With r2SCAN, we obtain for LaZn2Ge2 (space group I4/mmm) an occupation n_4s per Ge atom of 1.5, an occupied Ge 4s band center relative to the Fermi level of -8.89 eV, an occupation n_4p per Ge atom of 3.4 and an occupied Ge 4p band center relative to the Fermi level of -3.24 eV.

Calculations on ScFeSi (space group I4/mmm) with r2SCAN yield an unscreened Drude ħω_p of 3.21 eV, a lowest-energy plasmon of 17.14 eV, a plasmonic quality factor −ε1/ε2 at 633 nm of 0.05, a solar absorptance at zero transmittance of 47 %, a VLT (10 nm film) of 32 % and a spectral width of the indefinite-permittivity range of 0.00 eV.